DFT results

C (Fd-3m), V_C-Sn_C associate
functional: HSE06 hybrid DFT
binding energy (positive if they attract) (Sn_C(0) + v_C(+2) → Sn_C–v_C(+2)): 9.22 eV
binding energy (positive if they attract) (Sn_C(0) + v_C(+1) → Sn_C–v_C(+1)): 9.49 eV
binding energy (positive if they attract) (Sn_C(0) + v_C(0) → Sn_C–v_C(0)): 9.56 eV
binding energy (positive if they attract) (Sn_C(0) + v_C(-1) → Sn_C–v_C(-1)): 9.53 eV
binding energy (positive if they attract) (Sn_C(0) + v_C(-2) → Sn_C–v_C(-2)): 11.22 eV